Computed values

Ga2O3 with an amorphous structure, reaction Ga-O + HBr → Ga-Br + H-O of one molecule with one Ga-O bond, a single typical 2.01 Å bond between the attacked Ga (bound to 6 O) and the leaving O (bound to 3 Ga, angles to the bond 107° and 131°) | r2SCAN+rVV10 (remark: this method missed its lab check on reaction energies; a learned potential made the glass; other bonds change too; the search is unsure in glasses with a metal; the molecule falls apart with no barrier) | reaction Gibbs energy at 25 °C and 1 bar partial pressure of each gas 1.71 eV | reaction Gibbs energy at 400 °C and 1 bar partial pressure of each gas 2.32 eV | reaction Gibbs energy at 900 °C and 1 bar partial pressure of each gas 3.12 eV